{"formula": "RbFe5Ti5F36", "sg": "P2/m", "xc": "r²SCAN+U", "shear modulus of elasticity [GPa]": 10, "modulus of elasticity in tension [GPa]": 24}
{"formula": "GaTi4B6", "sg": "Pmmm", "xc": "r2SCAN", "shear modulus of elasticity [GPa]": 168.5, "modulus of elasticity in tension [GPa]": 398}
{"formula": "AcBN2", "sg": "P-1", "xc": "r²SCAN+rVV10", "shear modulus of elasticity [GPa]": 58, "modulus of elasticity in tension [GPa]": 150}
{"formula": "InGe2As", "sg": "I-42d", "xc": "r2SCAN", "shear modulus of elasticity [GPa]": 34, "modulus of elasticity in tension [GPa]": 85}
{"formula": "scandium vanadate", "sg": "P21/c", "xc": "r2SCAN", "shear modulus of elasticity [GPa]": 42, "modulus of elasticity in tension [GPa]": 110}
{"formula": "SrSn2Sb2As4", "sg": "P-3m1", "xc": "PBEsol", "shear modulus of elasticity [GPa]": 34, "modulus of elasticity in tension [GPa]": 84}
{"formula": "VCu2LiO4", "sg": "I-42m", "xc": "r²SCAN+U+rVV10", "shear modulus of elasticity [GPa]": 26.7, "modulus of elasticity in tension [GPa]": 73.7}
{"formula": "CaMgSe2", "sg": "R-3m", "xc": "r²SCAN+rVV10", "shear modulus of elasticity [GPa]": 39, "modulus of elasticity in tension [GPa]": 96}